First-principles data

Calculations on N occupying the oxygen site in amorphous 2:1:2 In-Ga-Zn oxide (O site with bonds of 1.88 Å to Zn, 2.07 Å to Ga, and 2.16 and 2.34 Å to In before substitution) with HSE06 (relaxed in HSE06) (remark: a learned potential made the glass; not checked against measurements, and a related check on crystals missed; one site in one model) yield an E_CBM - E(0/+) of 0.66 eV, an E_CBM - E(-/0) of 0.82 eV, an E(-/+) - E_VBM of 1.59 eV, an E(0/+) - E_VBM of 1.67 eV and an E(-/0) - E_VBM of 1.52 eV.
Calculations on a Si atom (in C2H7OSi; bonded to O and 2 C, and to O of the surface) of the adsorbed product of the step O-SiMe2(NMe2)* + H2O → O-SiMe2(OH)* + HNMe2 (earlier: SiMe2(NMe2)2 binds at O-H and loses NMe2 as HNMe2) on α-cristobalite SiO2(101) with 4.9 single silanols per nm² (coverage 0.61 per nm²) with PBEsol ΔSCF on r2SCAN+rVV10 geometries (remark: not checked against measurements; the product may have lower forms) yield a XPS chemical shift of Si 2p3/2 relative to silicon bonded to 2 N and 2 C in gaseous BDMADMS of 1.23 eV.